HSE06 run on (110) silicon with a SiO2 overlayer, Si dangling bond (backed by three Si, a centre of the Pb family) near the interface, 0.9 Å from interface 2 on the Si side (remark: one site in one model; this method failed its lab check) finished: E − Ev of Si for the vertical +1 → 0 transition = 0.34 eV, ionic relaxation energy in charge state 0 after a vertical transition from charge state +1 = 0.18 eV, E − Ev of Si for the vertical 0 → +1 transition = -0.07 eV, ionic relaxation energy in charge state +1 after a vertical transition from charge state 0 = 0.22 eV, ΔQ between the relaxed geometries of charge states +1 and 0 = 1.9 amu^½ Å
TASK on r2SCAN+rVV10 geometries run on wurtzite-phase Al0.86Sc0.14N(0001) layer between two platinum (111) contacts held at the same potential, sharp-interface monodomain model, 8 cation planes, ordered supercell with zigzag minority-cation chains, Pt (fcc, Fm-3m) strained to the film's in-plane cell (remark: the same calculation in HSE06 missed its lab check) finished: electron barrier height for polarization directed away from the interface = 2.90 eV, electron barrier height for polarization directed toward the interface = 3.15 eV, Schottky barrier for holes ΦBp (P away from the contact) = 1.69 eV, Φp (P pointing toward the interface) = 1.44 eV
PBEsol on HSE06 geometries run on rutile SnO2 in P42/mnm, vacancy of Sn, charge -2, spin 1, about Ci symmetry, nucleus: O with 3 Sn at 2.07 to 2.08 Å, 2.63 Å from the atom with the most spin, mean of 2 alike (remark: this charge is never the stable one) finished: isotropic part of the ¹⁷O hyperfine tensor = -3.91 MHz, anisotropic ¹⁷O hyperfine coupling constant b (A∥ = a + 2b) = -8.14 MHz, ¹⁷O CQ = 5.03 MHz, Voronoi spin population of the atom = 0.100 electrons
transition-state theory on optB88-vdW//r2SCAN+rVV10 run on a-Al2O3 slab with 7.2 surface OH per nm², reaction Si(nPr)Cl3 → Si(nPr)Cl2* + Cl* (Si(nPr)Cl3 = trichloro(propyl)silane), 1.11 nm² supercell, gas pressure 10 Pa (remark: r2SCAN+rVV10 missed its lab check on sticking probabilities; includes a surface proton's move; one patch of a glass that a learned potential made; the slab has a lower form; with estimated vibrations) finished: log10[k(250 °C)/s⁻¹] for the adsorbed precursor state reacting = 5.0
transition-state theory on rev-vdW-DF2//r2SCAN+rVV10 run on amorphous Si3N4 with 4.3 NH2 and 4.3 NH per nm², tetrakis(dimethylamido)hafnium adsorbed on a full inhibitor layer of butylamine (bound by BuNH2 → C4H11N*; 1.7 per nm²), less one molecule per cell,, 1.16 nm² cell, gas at 10 Pa (remark: not checked against measurements; one patch of a glass that a learned potential made; the slab has a lower form; with estimated vibrations) finished: log10 of the fractional coverage of physisorbed or chemisorbed intact molecules in equilibrium with the gas at 250 °C, not counting reactions = -8.6
DD-r2SCAN run on monoclinic HfO2 in P21/c, Sn on Hf's site next to a vacancy of O, on the O site with 3 Hf neighbours at a mean 2.08 Å, net spin 0 μB at charge +2 and 1 μB at charge +1, in a metastable form at charge +1 (remark: one charge is never the lowest (negative U); the host also self-traps holes; such values missed their lab check) finished: vertical transition energy for radiative hole capture, initial charge state +1 = 2.16 eV, vertical photoionisation energy for hole release from charge state +2 = 5.43 eV
ωB97X-D3(BJ) run on gaseous PtMe(cod), name: (1,5-cyclooctadiene)(methyl)platinum finished: q_Hirshfeld(Pt) = 0.24 e, Hirshfeld charge of the methyl ligand = -0.26 e, Hirshfeld charge on the 1,5-cyclooctadiene ligand = 0.02 e, Hirshfeld spin population on the Pt atom = 0.72, integrated Hirshfeld spin density on the methyl group = 0.09, Hirshfeld spin population on the 1,5-cyclooctadiene ligand = 0.20
r2SCAN run on low-density non-crystalline InGaZnO4 (mass density 5.53 g/cm³), O atom (bonded to 3 In; 3.34 Å from the defect) at interstitial H (charge -1; as a hydroxyl; nearest metals Ga at 2.3 Å, Zn at 2.6 Å, In at 2.8 Å, In at 2.8 Å and Zn at 2.9 Å) (remark: not checked against measurements; a learned potential made the glass; it may ionize in a larger cell; metals trap two of the electrons, and in HSE06 such forms are almost never as stable as charge +1; includes a lasting rearrangement of the glass; without the cell's charged background, about 0.2 eV higher per unit of positive charge; with the core hole its sign may differ) finished: initial-state oxygen 1s core-electron binding energy minus its mean value in the film without defects = -0.81 eV, O 1s binding energy shift in the initial-state approximation, relative to the same atom without the defect = -0.16 eV